compound & space group & theory & density [g/cm³] & mean distance to the nearest neighbour [Å] & lattice constant a [Å] & lattice constant c [Å] & mean distance from the Ga site to its 6 nearest neighbours [Å] \\
\hline
GeGa$_2$Te$_4$ & R3m & rVV10 & 6.005 & 2.840 & 4.146 & 40.26 & 2.927 \\